InCu2Mg, (110)-cut slab, about 11 Å thick by DFT (r2SCAN) => work function Φ 4.2 eV
Pd9NbHf2 (P4/mmm, No. 123), neutral niobium-on-palladium antisite (Nb_{Pd}) (site 2 of 4), 24-atom cell, from the pure elements by TM (remark: doubtful: it includes the strain energy of another functional's geometry) => formation enthalpy 1.9 eV
MoW2Ta3 (Cmmm, No. 65), silver-on-molybdenum substitution (Ag_{Mo}), 16.7% Ag by DFT-PBEsol => DOS near EF (about ±0.4 eV) 0.669 states/eV per atom
RaAgPoF (P4/nmm), (100) surface, 4.7 Å film by DFT-PBEsol => E_vac − E_VBM 3.6 eV
Sn3NbS8, isolated sheet by SOGGA => work function Φ 5.7 eV
scandium monogermanide (ScGe) (Pnma, No. 62) by DFT (r2SCAN) => E_f -0.9 eV per atom
BiBaS2F (P4/nmm, No. 129), (1 0 0) surface, 8.4 Å film by hybrid DFT (HSE06) => calculated band gap Eg 1.7 eV
ordered ZrCuSiAs0.5P0.5 (P4mm, No. 99), neutral vacancy on the arsenic sublattice (V_{As}), 32-atom cell, from the pure elements by PET-OMAD-S (machine-learned potential) => formation enthalpy 2.2 eV
Y5Cu4Ga (P4/mmm) by DFT (r2SCAN) => average volume per atom 21 Å³/atom
PtSc6Te2 (P31m, No. 157), neutral vacancy on the scandium sublattice (V_{Sc}) (12-fold site), 27-atom cell by HISS => DOS near EF (about ±0.4 eV) 0.613 states/eV per atom
CrRbSe2 (R3m, No. 160) by DFT (r2SCAN) => average volume per atom 25 Å³/atom
PtIrRaO6 (P312, No. 149) by hybrid DFT (HSE06) (remark: doubtful: it includes the strain energy of another functional's geometry) => E_f -1.1 eV per atom